DFT results

Cs4Te4Zr (space group #137)
functional: r²SCAN+rVV10
density: 4.11 g/cm³
energy above competing phases: -16 meV/atom
cohesive energy: 3.41 eV/atom

BiScZr2 (space group #82)
functional: r2SCAN
density: 7.44 g/cm³
energy above competing phases: 67 meV/atom
cohesive energy: 4.81 eV/atom
states at Fermi level: 0.84 per eV per atom